According to r2SCANh, Cs2Mo3O10 [C2/c] has an electronic part of the relative permittivity (εel) of 2.92, a lowest zone-center optical phonon frequency of 34 cm⁻¹ and an ω_max(Γ) with LO–TO splitting of 1006 cm⁻¹.

According to DFT-HSE06, AlGeO₃ [No. 162] has an electronic part of the relative permittivity (εel) of 3.20, a lowest zone-center optical phonon frequency of 203 cm⁻¹ and an ω_max(Γ) with LO–TO splitting of 865 cm⁻¹.

According to B3LYP, paraelectric LiNbO₃ [No. 167] has an electronic part of the relative permittivity (εel) of 5.26, a lowest zone-center optical phonon frequency of -222 cm⁻¹ and an ω_max(Γ) with LO–TO splitting of 881 cm⁻¹. Measurements on LiNbO3 (R3c) find an electronic permittivity of 4.5 (single crystal, at 1060 nm, square of refractive index at 1.06 um).

According to r2SCANh, ErBO3 [C2/c] has an electronic part of the relative permittivity (εel) of 3.23, a lowest zone-center optical phonon frequency of 86 cm⁻¹ and an ω_max(Γ) with LO–TO splitting of 1238 cm⁻¹.

At the r2SCAN+U level, CoLaO₆Te [No. 163] shows an electronic part of the relative permittivity (εel) of 4.28, a lowest zone-center optical phonon frequency of 83 cm⁻¹, an ω_max(Γ) with LO–TO splitting of 731 cm⁻¹, a lowest polar phonon frequency of 94 cm⁻¹ and a birefringence Δn at zero frequency of 0.208.

According to HSEsol, Bi₂NbO₉SmTi [No. 4] has an electronic part of the relative permittivity (εel) of 5.28, a lowest zone-center optical phonon frequency of 40 cm⁻¹ and an ω_max(Γ) with LO–TO splitting of 869 cm⁻¹.

At the DFT-HSE06 level, Bi2Te4O11 [C2/c] shows an electronic part of the relative permittivity (εel) of 4.54, a lowest zone-center optical phonon frequency of 23 cm⁻¹ and an ω_max(Γ) with LO–TO splitting of 806 cm⁻¹.

At the HSE06, on the structure from r2SCAN+U level, BiNiO3 [P-1] shows an electronic part of the relative permittivity (εel) of 6.69.

At the DFT-r2SCAN level, ScGaO3 [P63cm] shows an electronic part of the relative permittivity (εel) of 4.16.

According to DFT-r2SCAN, Ba3CrO6 [Cmc21] has an electronic part of the relative permittivity (εel) of 3.99, a lowest zone-center optical phonon frequency of 36 cm⁻¹, an ω_max(Γ) with LO–TO splitting of 930 cm⁻¹, a lowest polar phonon frequency of 58 cm⁻¹ and a birefringence Δn at zero frequency of 0.801.

At the HSE06, on the structure from r2SCAN+U level, alpha-MoNiO₄ [No. 12] shows an electronic part of the relative permittivity (εel) of 4.36.

At the DFT-r2SCAN level, Bi₄ZnO₉ (bismuth zinc oxide) [No. 13] shows an electronic part of the relative permittivity (εel) of 6.11, a lowest zone-center optical phonon frequency of 45 cm⁻¹, an ω_max(Γ) with LO–TO splitting of 629 cm⁻¹, a lowest polar phonon frequency of 74 cm⁻¹ and a birefringence Δn at zero frequency of 1.62.

At the r2SCAN0 level, Ba₂GeO₄ [No. 62] shows an electronic part of the relative permittivity (εel) of 3.22, a lowest zone-center optical phonon frequency of -8 cm⁻¹ and an ω_max(Γ) with LO–TO splitting of 838 cm⁻¹.

At the r2SCAN0 level, rhombohedral AlBiO₃ shows an electronic part of the relative permittivity (εel) of 4.79, a lowest zone-center optical phonon frequency of 63 cm⁻¹ and an ω_max(Γ) with LO–TO splitting of 783 cm⁻¹.

At the HSE06, on the structure from r2SCAN+U level, Gd₂Mo₄O₁₅ (gadolinium molybdenum oxide) [No. 2] shows an electronic part of the relative permittivity (εel) of 3.64.

At the r2SCANh level, BaPd2S4 [P21/m] shows an electronic part of the relative permittivity (εel) of 8.03, a lowest zone-center optical phonon frequency of 59 cm⁻¹ and an ω_max(Γ) with LO–TO splitting of 495 cm⁻¹.

According to r2SCANh, Ga₂Se₃ (gallium selenide) [No. 109] has an electronic part of the relative permittivity (εel) of 5.25, a lowest zone-center optical phonon frequency of 50 cm⁻¹ and an ω_max(Γ) with LO–TO splitting of 317 cm⁻¹. Measurements on Ga2Se3 (phase not stated) find an electronic permittivity of 8.9.

At the PBEsol+U, on the structure from r2SCAN+U level, Fe₃O₁₄P₄ [No. 14] shows an electronic part of the relative permittivity (εel) of 3.97.

At the HSEsol level, Cs₃Er₅P₆S₂₄ [No. 9] shows an electronic part of the relative permittivity (εel) of 4.06.

At the DFT-HSE06 level, monoclinic AlNbO₄ shows an electronic part of the relative permittivity (εel) of 3.70, a lowest zone-center optical phonon frequency of 125 cm⁻¹ and an ω_max(Γ) with LO–TO splitting of 1065 cm⁻¹.

According to HSEsol, In₂S₃ (indium sulfide) [No. 167] has an electronic part of the relative permittivity (εel) of 7.52, a lowest zone-center optical phonon frequency of 66 cm⁻¹ and an ω_max(Γ) with LO–TO splitting of 353 cm⁻¹. In experiments on In2S3 (β, I41/amd), the electronic permittivity is 6.5 (300 K, n-type).

According to DFT-r2SCAN, moganite (O₂Si) has an electronic part of the relative permittivity (εel) of 2.38, a lowest zone-center optical phonon frequency of 65 cm⁻¹ and an ω_max(Γ) with LO–TO splitting of 1253 cm⁻¹. When O2Si (amorphous) is measured, the electronic permittivity is 2.13 (293 K, square of refractive index).

At the PBE0 level, Cd₂O₅Te [No. 15] shows an electronic part of the relative permittivity (εel) of 3.91, a lowest zone-center optical phonon frequency of 39 cm⁻¹ and an ω_max(Γ) with LO–TO splitting of 787 cm⁻¹.

At the PBE0 level, alpha-Al₂O₃ [No. 167] shows an electronic part of the relative permittivity (εel) of 3.03, a lowest zone-center optical phonon frequency of 306 cm⁻¹ and an ω_max(Γ) with LO–TO splitting of 912 cm⁻¹. In experiments on Al2O3 (R-3c), the electronic permittivity is 3.1 (single crystal, 300 K).

At the DFT-HSE06 level, scheelite KO₄Re shows an electronic part of the relative permittivity (εel) of 2.47, a lowest zone-center optical phonon frequency of 54 cm⁻¹ and an ω_max(Γ) with LO–TO splitting of 1029 cm⁻¹.

At the r2SCANh level, SrCa₄O₅ (strontium calcium oxide) [No. 12] shows an electronic part of the relative permittivity (εel) of 3.39, a lowest zone-center optical phonon frequency of 133 cm⁻¹ and an ω_max(Γ) with LO–TO splitting of 562 cm⁻¹.

According to DFT-r2SCAN, warwickite BGaMgO₄ has an electronic part of the relative permittivity (εel) of 3.15, a lowest zone-center optical phonon frequency of 92 cm⁻¹ and an ω_max(Γ) with LO–TO splitting of 1499 cm⁻¹.

At the DFT-HSE06 level, BaTa₂O₆ (barium tantalum oxide) [No. 162] shows an electronic part of the relative permittivity (εel) of 3.50, a lowest zone-center optical phonon frequency of 34 cm⁻¹ and an ω_max(Γ) with LO–TO splitting of 786 cm⁻¹.

According to DFT-HSE06, BaCaTe₄ (barium calcium telluride) [No. 125] has an electronic part of the relative permittivity (εel) of 7.96, a lowest zone-center optical phonon frequency of 35 cm⁻¹ and an ω_max(Γ) with LO–TO splitting of 203 cm⁻¹.

According to HSE06, on the structure from r2SCAN+U, LuVO₃ (lutetium vanadium oxide) [No. 62] has an electronic part of the relative permittivity (εel) of 4.70.

At the DFT-r2SCAN level, stannite-type CuGaS₄Zn₂ shows an electronic part of the relative permittivity (εel) of 6.29, a lowest zone-center optical phonon frequency of 87 cm⁻¹, an ω_max(Γ) with LO–TO splitting of 378 cm⁻¹ and an average polar-mode frequency ⟨ω⟩ of 278 cm⁻¹.

According to r2SCANh, SrLa2Mg3Sb2O12 [P1] has an electronic part of the relative permittivity (εel) of 3.69, a lowest zone-center optical phonon frequency of 77 cm⁻¹ and an ω_max(Γ) with LO–TO splitting of 767 cm⁻¹.